DFT results

* bare TiN(100), bis(cyclopentadienyl)dihydridomolybdenum adsorbed on a full inhibitor layer of acetic acid (bound by AcOH → C2H3O2* + ½ H2; 5.6 per nm²), less one molecule per cell,, 1.78 nm² cell: transition-state theory on r²SCAN+rVV10 (remark: not checked against measurements; with estimated vibrations) Arrhenius desorption activation energy of the intact molecule at 250 °C 1.09 eV, log₁₀ of the Arrhenius prefactor for desorption of the intact molecule, in s⁻¹, at 250 °C 17.0, log10 k_des (k_des in s⁻¹) for desorption of the intact molecule at 150 °C 4.1, log10 k_des (k_des in s⁻¹) for desorption of the intact molecule at 250 °C 6.6, log10 k_des (k_des in s⁻¹) for desorption of the intact molecule at 350 °C 8.2
* a-In–Ga–Zn–O with cation ratio In:Ga:Zn = 2:1:1, O atom (bonded to 1 In, 1 Ga and 1 Zn; to 2 In, 1 Ga and 1 Zn without the defect; 2.62 Å from the defect) at an O vacancy holding one H (charge -1; as H on metal; the missing O was bonded to 1 In, 1 Ga and 1 Zn; nearest metals In at 2.2 Å, In at 2.6 Å, Ga at 3.3 Å, Zn at 3.6 Å and Ga at 3.8 Å): HSE06 on r²SCAN geometries (remark: such values missed their lab check; a learned potential made the glass; it may ionize in a larger cell; metals trap two of the electrons, and in HSE06 such forms are almost never as stable as charge +1; includes a lasting rearrangement of the glass) ¹⁷O quadrupole coupling constant (C_Q) 6.41 MHz
* the gas-phase dissociative ionization e⁻ + AlMe(OH) → Al(OH) + CH3⁺ + 2 e⁻: CCSD(T)//ωB97X-D3(BJ) (remark: not checked against measurements) thermochemical reaction threshold ΔE(0 K) 11.17 eV
* gallium arsenide (F4̄3m, No. 216), ordered alloy formed by replacing 1 out of every 8 Ga atoms with Zn, electrically neutral F4̄3m cell of Ga₇ZnAs₈, tensile test along [111], fully relaxed apart from the imposed strain: r2SCAN meta-GGA strain perpendicular to both the pulling direction and [11̄0] at 15% axial extension -2.0 %, strain perpendicular to both the pulling direction and [11̄0] at 16.5% axial extension -2.0 %, strain perpendicular to both the pulling direction and [11̄0] at 17.5% axial extension -2.0 %, strain perpendicular to both the pulling direction and [11̄0] at 18.8% axial extension -2.0 %, strain perpendicular to both the pulling direction and [11̄0] at 20% axial extension -1.8 %